r2SCAN+U run on NiTi2O5 (space group Cmcm), (110) surface, ending in 2 O over O finished: change in distance of the outermost O atoms from the slab midplane on relaxation = -0.08 Å
DFT-r2SCAN run on TmCd2 (space group P6/mmm), (10-11) surface, ending in Cd over Tm finished: change in distance of the outermost Cd atoms from the slab midplane on relaxation = -0.15 Å
r2SCAN+U run on BaV3O8(001) surface (space group P21/m), O termination above Ba finished: change in distance of the outermost O atoms from the slab midplane on relaxation = 0.10 Å
DFT-r2SCAN run on Bi2Ge2O7(010) surface (space group C2/m), Bi termination above 2 O finished: change in distance of the outermost Bi atoms from the slab midplane on relaxation = -0.23 Å
r2SCAN+rVV10 run on BaPd2Sb2(101) surface (space group I4/mmm), half a plane of Ba termination above Pd finished: change in distance of the outermost Ba atoms from the slab midplane on relaxation = -0.21 Å
DFT-r2SCAN run on Magnéli phase V8O15(011) surface, O termination above O, O, 2 O and V finished: change in distance of the outermost O atoms from the slab midplane on relaxation = -0.39 Å
r2SCAN+rVV10 run on C12H12BN8Tl(100) surface (space group P-1), Tl termination above H finished: change in distance of the outermost Tl atoms from the slab midplane on relaxation = 0.58 Å
DFT-r2SCAN run on TiCoP(001) surface (space group Pnma), Co termination above P finished: change in distance of the outermost Co atoms from the slab midplane on relaxation = -0.23 Å
DFT-r2SCAN run on Gd4Hf3O12 (space group P-1), (111) surface, ending in O over O and O finished: change in distance of the outermost O atoms from the slab midplane on relaxation = -0.51 Å
r2SCAN+rVV10 run on Ba2Mg2P3(100) surface (space group C2/m), Ba termination above P finished: change in distance of the outermost Ba atoms from the slab midplane on relaxation = -0.31 Å
DFT-r2SCAN run on Ca2Nb2O7 (space group Cmc21), (010) surface, ending in O over Ca and O finished: change in distance of the outermost O atoms from the slab midplane on relaxation = -0.06 Å
DFT-r2SCAN run on MgGe(PO4)2(10-1) surface (space group C2/m), O termination above 3 O finished: change in distance of the outermost O atoms from the slab midplane on relaxation = 0.41 Å
r2SCAN+rVV10 run on CaMnSb2(101) surface (space group P4/nmm), Sb termination above MnSb finished: change in distance of the outermost Sb atoms from the slab midplane on relaxation = 0.02 Å
DFT-r2SCAN run on Ba4SrCa8(11-20) surface (space group R-3m), Ba4SrCa8 termination above Ba4SrCa8 finished: change in distance of the outermost Sr atoms from the slab midplane on relaxation = 0.12 Å, change in distance of the outermost Ba atoms from the slab midplane on relaxation = 0.18 Å
DFT-r2SCAN run on Ag2SiO3(001) surface (space group P212121), Ag termination above O finished: change in distance of the outermost Ag atoms from the slab midplane on relaxation = 0.57 Å
DFT-r2SCAN run on YZnAl(10-10) surface (space group P63/mmc), ZnAl termination above 2 Y finished: change in distance of the outermost Zn atoms from the slab midplane on relaxation = 0.02 Å, change in distance of the outermost Al atoms from the slab midplane on relaxation = 0.07 Å